Computed values

PBEsol predicts that a self-supporting film (orientation (110), thickness 0.8 nm) of AlCo in Pm-3m, #221 (slab of 4 atomic layers, ordered O adlayer (8.9 atoms/nm²) on the top surface, 300 K, transport along [1-10]) (remark: not checked against measurements) has a ballistic conductance normalised to width of 3.79 G₀/nm, a Sharvin conductance per unit area of 0.368 ×10¹⁵ S/m², a (G_bal/A)/(G_bal/A)_bulk of 0.843, a ratio of electrical conductivity to that of the bulk for a common constant relaxation time of 0.324 and a fraction of the adsorbate-free film's ballistic conductance along the same lattice direction of 0.657.